First-principles data

compound  system  functional  remark  harmonic wavenumber [cm-1]
α-cristobalite SiO₂(101) surface with 4.9 single silanol groups per nm²  band of the antisymmetric Ru-C stretch of CH bonded to two C and Ru (mixed with the skeletal bend at CH bonded to two C and Ru; one mode per cell) at the reacting site before the step O-Ru(C5H5)* + HCOOH → O-Ru(O2CH)* + CpH (earlier: RuCp2 binds at O-H and loses Cp as CpH), 1.6 nm² per periodic cell  rev-vdW-DF2  such values missed their lab check in r2SCAN+rVV10  466